{"formula": "amorphous HfO2 with 6.7 OH per nm²", "case": "surface Hf atom (bonded to 7 O, and to Cl of the adsorbate; 3.3 Å below the adsorbate-free surface's top heavy atom) beside intact adsorbed SiMeCl3, coverage 0.84 per nm²", "xc": "HSE06 ΔSCF on r²SCAN+rVV10 geometries", "remark": "its lab check passed, but had no case like this; one small patch, and a learned potential made the glass; its calibration, in a metal, may not carry over; at best metastable, as a reacted form is lower; a bond of the surface opens; less sure for a transition metal in a compound", "Hf 4f7/2 binding energy (referenced to the vacuum level of the adsorbate-free surface, calibrated to one measured line) [eV]": 20.96}